compound & space group & system & method & softest optical mode frequency at q = 0 (negative if unstable) [cm-1] \\
\hline
nickeline (NiAs) & P63/mmc & at 10 GPa & PET-OMat-S (machine-learned potential) & 150.6 \\
BiHg$_{2}$I & P3m1 & - & SevenNet-0 (machine-learned potential) & 15.90 \\
SnO2 & - & sheet & PBEsol & 401.3 \\
WVN$_{2}$ & Pmm2 & - & PET-OMat-S (machine-learned potential) & 203.6 \\